DFT results

With rev-vdW-DF2//r2SCAN+rVV10, we obtain for adsorption system of XeF₂ on hydroxylated In₂O₃(111) (bixbyite), 3.4 bridging OH nm^-2 (coverage 0.56 per nm², reacted: split into Xe (unbound) and 2 × F (on In), 2 Xe-F bonds opened) (remark: not checked against measurements; other products may be lower) an energy change on reactive adsorption of the gas-phase molecule (negative if exothermic) of -1.33 eV. Calculations on Y incorporated on the Zr sublattice paired with Al incorporated on the Zr sublattice in m-ZrO₂ (charge -1, spin 1/2, about C1 symmetry, nucleus: Zr with 7 O at 2.03 to 2.33 Å, 3.72 Å from the atom with the most spin) with PBEsol on HSE06 geometries (remark: this charge is never the stable one; the isotropic part is numerically unsure by about 3 MHz; the isotropic part lacks core polarization) yield an a_iso(⁹¹Zr) of 2.24 MHz.